{"formula": "Mg6ZnO7", "sg": "R-3m", "case": "biaxially strained by -1.5% in the (10-10) plane", "xc": "DFT-PBEsol", "cell length a [Å]": 2.992, "c lattice constant [Å]": 50.34, "calculated density [g/cm^3]": 4.175, "average nearest-neighbour interatomic distance [Å]": 2.080, "shortest Mg–neighbor distance in the first coordination shell [Å]": 2.069, "first-shell Mg bond distance (max.) [Å]": 2.115}